Calculated properties

DFT-r2SCAN predicts that SrCu6Sb4 [P-6] has a ⟨V_Bader⟩(Sr) of 18.6 Å3, a ⟨V_Bader⟩(Cu) of 14.4 Å3 and a ⟨V_Bader⟩(Sb) of 25.6 Å3.
DFT-r2SCAN gives Mg4Ni5Sn6 [R3m] a real dielectric function ε1(633 nm) of -3.3 and an imaginary relative permittivity (2nk) at 633 nm of 13.